With vdW-DF-cx, we obtain for BaMg3Te4 in P4/mmm, tetragonal (remark: doubtful: it includes the strain energy of another functional's geometry) an enthalpy of formation of -0.96 eV/atom.
With r²SCAN, we obtain for Ag2CuAuGa8 in I4/mmm, tetragonal an enthalpy of formation of -0.04 eV/atom.
Calculations on Sc2OS2 in Cmc21, orthorhombic with r²SCAN (remark: doubtful: it includes the strain energy of another functional's geometry) yield an enthalpy of formation of -2.67 eV/atom.
Calculations on LaRu3B2 in P6/mmm, hexagonal with r2SCAN+SOC yield an enthalpy of formation of -0.45 eV/atom.